Calculated properties

| formula | symmetry | system | functional | remark | result |
|---|---|---|---|---|---|
| Ni2Co5CuAl8 | Amm2 | - | GGA-PBEsol | - | DOS near E_F (about ±0.4 eV) 0.547 states/eV per atom; spin polarization near E_F 3.09 %; largest single-site spin moment (m_max) 0.293 μ_B; excess enthalpy over a mechanical mixture of Cmmm NiCu₃Al₄ and Cmmm NiCo₃Al₄ 4.125 meV atom⁻¹ |
| Hf₄Ni₃P₈ | P4̄m2, no. 115 | Se on the P site (site 3 of 4), doped with 6.25% selenium | r²SCAN | - | unit cell dimension a 3.577 Å; c 17.53 Å; ⟨d_NN⟩ (dopant site, 2-fold coordination) 2.322 Å; relative change in mean atomic volume 1.181 % |
| KNaGdTaO₅ (100) | P4/nmm, no. 129 | 5.6 Å slab | GGA-PBEsol | - | surface formation energy 0.73 J/m² |
| MoRuAl₄ (100) | Cmmm, no. 65 | 6.8 Å slab | vdW-DF-C09 | - | DOS near E_F (about ±0.2 eV) 0.780 states/eV per atom |
| Bi₂SbTe (112̄0) | R3̄m, no. 166 | 13.8 Å slab | GGA-PBEsol | - | workfunction 4.11 eV |
| Sc₂Zn (100) | Pnma, no. 62 | 9.2 Å slab | r²SCAN | - | DOS near E_F (about ±0.2 eV) 0.804 states/eV per atom |
| LiSrBi | P4/nmm, no. 129 | Zn on the Li site, 1/8 substitution | HSE | doubtful: it includes the strain energy of another functional's geometry | substitutional energy 1.50 eV |
| AgCu₂SbTe₄ | I4̄2m, no. 121 | - | GGA-PBEsol | - | DOS near E_F (about ±0.4 eV) 0.361 states/eV per atom |